Compound, Space group, System, Functional, Remark, Result
monoclinic HfO2, P21/c, "Si on Hf's site next to W on Hf's site, charge -1, spin 1/2, about C1 symmetry, nucleus: O with 1 Si at 1.70 Å and 2 Hf at 2.13 Å, 5.72 Å from the atom with the most spin", HSE06, may be spin-contaminated, ¹⁷O A-tensor eigenvalue of smallest magnitude 24.0 MHz; ¹⁷O principal hyperfine coupling constant (middle by magnitude) 24.6 MHz; ¹⁷O principal hyperfine coupling constant (largest in magnitude) 47.6 MHz; core spin-polarisation contribution to A_iso(¹⁷O) -5.63 MHz
MgO, Fm-3m, "N on O's site next to Na on Mg's site, charge +3, spin 1/2, about C1 symmetry, nucleus: O with 6 Mg at 1.88 to 2.21 Å, 3.13 Å from the atom with the most spin", HSE06, -, a_iso(¹⁷O) -1.10 MHz; anisotropic part b of the ¹⁷O hyperfine interaction (A∥ = a_iso + 2b) -1.04 MHz; ¹⁷O nuclear quadrupole coupling e²Qq/h 0.76 MHz; η 0.55; atomic spin population (Voronoi partitioning) 0.004 electrons; p-orbital spin population in the atom's PAW sphere 0.004 electrons
"La2O3 (0001) (hexagonal, hydroxylated, 10.0 OH/nm²)", -, "reaction O-AlMeCl* + H2O → O-AlCl(OH)* + CH4 (co-reactant's ligand exchange; following O-H* + AlMe2Cl → O-AlMeCl* + CH4; the grafted Al is bonded to one O and one OH of the surface), 1.20 nm² supercell", ωB97M-V//r2SCAN+rVV10, not checked against measurements, "adsorption energy before reaction (negative if bound) -0.84 eV; overall reaction energy, from separated reactants to separated products -1.48 eV; energy of reaction from isolated reactants to isolated products, at the best site identified -1.54 eV; product-complex energy relative to the separated reactants (products adsorbed, not yet desorbed) -1.65 eV; product desorption energy 0.17 eV"
diamond-cubic Ge, Fd-3m, "Nb on Ge's site, charge +1, Nb relaxed off the site, like an interstitial beside a vacancy, no free-carrier scattering, 1e20 defects/cm³", r2SCAN + T-matrix and Boltzmann transport, "this method missed its lab check on dopants that give free carriers; rough, as its electronic state depends on the k-points", average phonon-defect scattering rate at 0.5 THz due to force-constant changes only 0.077 ns⁻¹; average phonon-defect scattering rate at 1 THz due to force-constant changes only 1.4 ns⁻¹; average phonon-defect scattering rate at 1.5 THz due to force-constant changes only 20 ns⁻¹; average phonon-defect scattering rate at 2 THz due to force-constant changes only 73 ns⁻¹; average phonon-defect scattering rate at 3 THz due to force-constant changes only 140 ns⁻¹; average phonon-defect scattering rate at 4 THz due to force-constant changes only 190 ns⁻¹
cubic Y2O3, Ia-3, "Ca on Y's site next to Hf on Y's site, in its lowest form at each charge", HSEsol, "the supercell may bias an open shell's anisotropy; unreliable, as a carrier is only weakly bound; not checked against measurements", "min. slope of formation energy vs. (001) biaxial tensile strain across orientational variants of the defect, q = -1, EF = VBM 22 meV/%; largest (most positive) strain derivative of the formation energy among defect orientations, (001) biaxial tension, charge state -1, Fermi level at the valence band maximum 32 meV/%; dE_f/dε for uniaxial stress ∥ [110] (ε > 0 in tension, q = -1, EF = E_VBM, min. over orientations) -4 meV/%; max ∂E_form/∂ε for [110] uniaxial stress, tension positive, maximum taken over orientations, charge state q = -1, εF = VBM 26 meV/%"
Ga-Zn-O in the amorphous phase (Ga:Zn at. ratio 1:1), -, "O atom (bonded to 2 Ga and 1 Zn; 2.76 Å from the defect) at interstitial H (charge -1; as H on metal; nearest metals Ga at 1.6 Å, Zn at 1.7 Å, Zn at 2.7 Å, Ga at 2.7 Å and Ga at 3.2 Å)", r²SCAN, "not checked against measurements; a learned potential made the glass; usually not the lowest form at this charge; includes a lasting rearrangement of the glass; without the cell's charged background, about 0.2 eV higher per unit of positive charge; with the core hole its sign may differ", O 1s BE shift (initial state only) vs. mean O BE of the defect-free film 0.22 eV; defect-induced initial-state shift in the O 1s binding energy of the same atom -0.16 eV
BN, F-43m, "interstitial N, net spin 2 μB at charge +1 and 1 μB at charge 0", r²SCAN, such energies were too low in their lab check, "vertical optical emission energy, conduction band to defect, charge +1 before capture 3.03 eV; vertical defect-to-conduction-band transition energy, initial charge 0 4.31 eV; vertical transition energy for radiative hole capture, initial charge state 0 0.68 eV; Franck-Condon photoionization energy for hole release from charge +1 1.97 eV"
HfZrO4, P21, "Er on Zr's site, an ordered alloy, with the pure elements as reservoirs", HSE06, a hybrid suits this metal reservoir poorly; the guest's 4f shell is frozen; not checked against measurements, formation energy (EF = Eg/2) 0.70 eV; lowest-formation-energy charge state at midgap -1 e; ΔEf(q = +1) with the Fermi energy at the VBM 1.81 eV; ΔEf(q = -1) with the Fermi energy at the VBM 3.57 eV
the reaction Al(CH3)2Cl* → Al(CH3)2* + Cl* on Al-terminated Al3Ti(110) precovered with 3.6 N(CH3)2 per nm², -, 1.4 nm² cell, rev-vdW-DF2, "this method missed its lab check on clean surfaces' barriers; the layer rearranges into a higher form than its reference, and a lower one may exist; any barrier to entering the layer is left out", "Ea,app (from the gas-phase reactant) -0.17 eV"
reactant complex (RC) of the protolysis In(CH3O)2Cl(g) + CH3OH(g) → In(CH3O)3(g) + HCl(g), -, 2S+1 = 1, ωB97M-V//ωB97X-D3(BJ), not checked against measurements, enthalpy at 298 K with respect to the infinitely separated reactants -84.0 kJ/mol
4H-SiC, -, "substitutional chlorine on the carbon site adjacent to substitutional vanadium on the silicon site, 4H polytype, charge 0, spin 1, on the quasi-cubic site of C and the quasi-cubic site of Si, about Cs symmetry, nucleus: Si with 4 C at 1.84 to 1.90 Å, 3.16 Å from the atom with the most spin, mean of 4 alike", PBEsol on HSE06 geometries, the isotropic part lacks core polarization, ²⁹Si isotropic hyperfine coupling constant -6.45 MHz; ²⁹Si anisotropic hyperfine parameter b (with A∥ = a + 2b) -0.53 MHz
amorphous In-Ga-Zn-O (In:Ga:Zn = 3:1:1), -, "Zn atom (bonded to 5 O; 2.32 Å from the defect) at interstitial H (charge -1; as a hydroxyl; nearest metals Zn at 2.3 Å, In at 2.4 Å, In at 2.5 Å, In at 3.0 Å and In at 3.2 Å)", LAK on r2SCAN geometries, "such values missed their lab check; a learned potential made the glass; it may ionize in a larger cell; metals trap two of the electrons, and in HSE06 such forms are almost never as stable as charge +1; the sign means little, as η is near 1", C_Q(⁶⁷Zn) 17.1 MHz
wurtzite-type AlN(0001) layer contacted on both sides by grounded WSi2(110) electrodes, -, "8 cation planes thick, tetragonal WSi2 strained to fit the film, abrupt single-domain model, polarized from bottom to top, with one N moved from the film's outermost layer into the electrode at the bottom interface, one per 75 Å², neutral cell", r2SCAN+rVV10, not checked against measurements; an electrode reconstructed, distance from the moved N to the nearest N (after relaxation) 2.98 Å
amorphous In-Ga-Zn-O (In:Ga:Zn = 10:1:1), -, "O atom (bonded to 3 In and 1 Zn; 3.24 Å from the defect) at interstitial H (charge -1; as H on metal; nearest metals In at 1.9 Å, In at 2.2 Å, Ga at 2.9 Å, Zn at 2.9 Å and In at 3.1 Å)", HSE06 on r2SCAN geometries, such values missed their lab check; a learned potential made the glass; usually not the lowest form at this charge, oxygen-17 quadrupolar coupling C_Q -1.87 MHz
amorphous Ga-Zn oxide (Ga:Zn = 2:1), -, "O atom (bonded to 1 Ga and 2 Zn; 3.32 Å from the defect) at interstitial H (charge +1; as a hydroxyl; nearest metals Zn at 2.4 Å, Ga at 2.4 Å, Ga at 2.6 Å, Zn at 2.6 Å and Ga at 2.8 Å)", r²SCAN, such values missed their lab check; a learned potential made the glass; includes a lasting rearrangement of the glass, oxygen-17 quadrupolar coupling C_Q 4.78 MHz; quadrupole asymmetry parameter η 0.14
aqueous-phase Si–H bond rupture in the hydrogen-rich nitride or polysilazane model SiH2(NH2)–H induced by HF2⁻, -, "associative pathway, 3 additional explicit waters, etchant concentration 1 mol/L", ωB97M-V/SMD//B3LYP-D4, "this method missed its lab check; probably overstates the barrier, as another protonated group would leave first", "overall free-energy barrier ΔG‡ (25 °C, largest climb from the reactants or any earlier minimum) 65.3 kJ/mol; log₁₀(k_TST/s⁻¹) per bond (25 °C, [etchant] = 1 M) 1.4"
ZB GaAs, -, "substitutional selenium on the arsenic site adjacent to a missing gallium atom, charge -1, spin 1/2, about Cs symmetry, nucleus: Ga with 4 As at 2.43 to 2.47 Å, 2.43 Å from the atom with the most spin, mean of 2 alike", HSE06, probably depends on the cell's size; the isotropic part lacks core polarization, gallium-69 hyperfine parameter along the principal axis of weakest coupling -31.3 MHz; intermediate-magnitude principal value of the ⁶⁹Ga hyperfine tensor -36.1 MHz; ⁶⁹Ga principal hyperfine coupling constant (largest in magnitude) -38.1 MHz
In-Zn-O in the amorphous phase (In:Zn at. ratio 1:5), -, "Zn atom (bonded to 4 O at 1.96 to 2.05 Å), melt-quench model no. 4, without defects", HSE06 on r2SCAN geometries, such values missed their lab check; a learned potential made the glass, C_Q(⁶⁷Zn) -17.6 MHz
Al(CH3CH(CH2)CH3)3* → Al(CH3CH(CH2)CH3)2* + CH3CH(CH2)CH3* on the Al/Ru-terminated RuAl(110) surface, -, -, harmonic transition-state theory on optB88-vdW//rev-vdW-DF2, the same calculation in rev-vdW-DF2 missed its lab check on barriers, "base-10 logarithm of the forward reaction rate constant in s⁻¹ at 200 °C 12.2; base-10 logarithm of the forward reaction rate constant in s⁻¹ at 300 °C 12.5; base-10 logarithm of the forward reaction rate constant in s⁻¹ at 400 °C 12.7; common logarithm of the rate constant of the back reaction in s⁻¹ per site, at 300 °C and unit coverages 10.2; log10 of the reaction probability per gas-surface collision at 300 °C 0.0"
InGaZnO4 quenched into the amorphous state at 3 K ps⁻¹, -, "Ga atom (bonded to 4 O; 3.54 Å from the defect) at an O vacancy holding one H (charge +1; as H on metal; the missing O was bonded to 1 In, 1 Ga and 1 Zn; nearest metals Ga at 1.9 Å, Zn at 1.9 Å, In at 2.2 Å, Ga at 3.5 Å and Ga at 3.5 Å)", r²SCAN, "not checked against measurements; a learned potential made the glass; without the cell's charged background, about 0.2 eV higher per unit of positive charge; with the core hole its sign may differ", Ga 1s BE shift (initial state only) vs. mean Ga BE of the defect-free film -0.06 eV; defect-induced initial-state shift in the Ga 1s binding energy of the same atom 0.05 eV
Pt2Al3, P-3m1, "freestanding 1.04-nm-thick (0001)-oriented thin film, 10 atomic planes, Al termination top and bottom, bulk-truncated d12(Al–Pt) = 0.97 Å, 300 K, I ∥ [1-100]", PBEsol on rescaled r2SCAN geometries, not checked against measurements, "conductance per unit width in the ballistic limit 6.03 G₀/nm; Sharvin conductance per unit cross section GSh/A 0.451 ×10¹⁵ S/m²; ballistic conductance per unit area relative to bulk 0.927; relative conductivity σ/σ_bulk (constant-τ approximation, same τ for both) 0.931"
wurtzite AlN, P63mc, "substitutional oxygen on the nitrogen site, spin state with total moment 1 μB for defect charge 0 and 0 μB for defect charge -1", DD-r2SCAN + one-dimensional multiphonon theory with HSE06 coupling, "one charge is never the lowest (negative U); one vibration describes it poorly; such values missed their lab check badly, and real capture can be far faster", "direct multiphonon electron capture cross-section at 300 K, charge state 0 1.3e-14 cm²"
(10-10) surface of GaN with one NH2 group on each outermost gallium atom and one hydrogen atom on each outermost nitrogen atom, -, "reaction NH2* + HCOOH → O2CH* + NH3 (surface group's replacement), cell area 0.99 nm²", r2SCAN+rVV10, the saddle covers only a later part of the step, TS bond length of the new H-N bond 1.01 Å; TS bond length of the new Ga-O bond 2.37 Å; TS bond length of the scissile O-H bond 2.22 Å; TS bond length of the scissile Ga-N bond 2.16 Å
reaction Ru(EtCp)(dmpd)* → Ru(cyclo[C(CH2CH3)CCHCHCH])(dmpd)* + H* on Ru(10-15) precovered with 1.2 (EtCp) per nm², -, "1.69 nm² cell, dmpd: 2,4-dimethylpentadienyl", rev-vdW-DF2, this method missed its lab check on clean surfaces' barriers, "reaction barrier measured from the adsorbed reactant 1.08 eV; Ea,app (from the gas-phase reactant) -2.69 eV"
"bare NiSi(010), in the setting Pnma, whose b is the shortest axis", -, "Si atom (bonded to 3 H and N, and to 2 Ni of the surface) of intact adsorbed SiH3(NMe2), coverage 0.89 per nm²", r2SCAN ΔSCF on r2SCAN+rVV10 geometries, "its lab check passed, but had no case like this; the thin slab distorts; the surface is metastable, as it has a lower form", "EB(Si 2p3/2) (EF = 0, calibrated to one experimental line) 101.04 eV; ΔBE(Si 2p3/2) vs. the substrate peak 1.47 eV; Si 2p3/2 BE shift from the substrate line (initial-state part only) 0.81 eV; final-state (screening) contribution to the Si 2p3/2 binding energy shift from the substrate line 0.66 eV"
zinc-blende SiGe, F-43m, "Nb on Si's site, an ordered alloy, charge -1, spin 1, about Td symmetry, nucleus: Si with 4 Ge at 2.38 to 2.40 Å, 3.96 Å from the atom with the most spin, mean of 12 alike", PBEsol on HSE06 geometries, the isotropic part lacks core polarization, ²⁹Si isotropic hyperfine coupling constant -27.1 MHz; ²⁹Si anisotropic hyperfine parameter b (with A∥ = a + 2b) -0.66 MHz
Zr-site Al near the a-ZrO2/a-Al2O3 interface, -, "0.7 Å into the amorphous ZrO2 from interface 1, at a site bonded to 7 O, Fermi level at the VBM of amorphous ZrO2, against fcc Al and hcp Zr", r²SCAN, one site in one model; includes a wider rearrangement of the stack; not checked against measurements, "ΔEf, charge state +1 2.53 eV; ΔEf, charge state -1 3.52 eV"
Ni3Al, Pm-3m, "randomly located aluminum vacancy defects (V_Al), defect site fraction 5.8/100 overall, 23% on Al sites, spin-polarized with FM initial guess", r2SCAN on PBEsol geometries, "any ferromagnetism of this host is weak, and may not be real; this functional tends to overestimate metals' moments", magnetic moment magnitude averaged over atoms 0.35 μB; largest absolute magnetic moment on any atom 0.79 μB
the aqueous cleavage of the Si-Cl bond of Si(SiH3)3-Cl (a cluster model of silicon after a halogen's etch) by HF, -, "4 further explicit waters, etchant at 1 mol/L, associative path", ωB97M-V/C-PCM//B3LYP-D4, this method missed its lab check, "overall free-energy barrier ΔG‡ (25 °C, largest climb from the reactants or any earlier minimum) 47.1 kJ/mol; log₁₀(k_TST/s⁻¹) per bond (25 °C, [etchant] = 1 M) 4.5"
bond scission Rh(CH2CHCH2)(CO)* → Rh(CH2CHCH2)* + CO* on Si-terminated MnP-structure RhSi(011) (b < a < c) bearing 15.2 Si per nm², -, supercell area of 1.58 nm², rev-vdW-DF2, this method missed its lab check on clean surfaces' barriers; the surface itself rearranges; the clean surface's value is doubtful, difference in gas-referenced transition-state energy between the covered and clean surfaces (covered − clean) -0.66 eV
Pca2₁ HfO2 with Al on 6.25% and Mo on 3.12% of the cation sites, -, "fully relaxed Hf29Al2MoO64 supercell, one special quasi-random structure", r²SCAN, not checked against measurements, lattice parameter a 5.277 Å; lattice constant b 4.999 Å; c-axis length 5.042 Å
amorphous In-Ga-Zn-O (In:Ga:Zn = 1:3:2), -, "O atom (bonded to 1 In, 1 Ga and 1 Zn; 3.44 Å from the defect) at interstitial H (charge -1; as a hydroxyl; nearest metals Zn at 2.3 Å, Zn at 2.4 Å, Ga at 2.6 Å, In at 2.6 Å and In at 3.0 Å)", r²SCAN, "such values missed their lab check; a learned potential made the glass; metals trap two of the electrons, and in HSE06 such forms are almost never as stable as charge +1", oxygen-17 quadrupolar coupling C_Q 4.97 MHz; quadrupole asymmetry parameter η 0.28